Simulation summary

When orthorhombic VTiZr2As2 (Immm) is calculated with PBEsol (remark: doubtful), the energy relative to the composition-weighted average of ZrTiAs and ZrVAs in their I4/mmm forms is -12.38 meV atom⁻¹.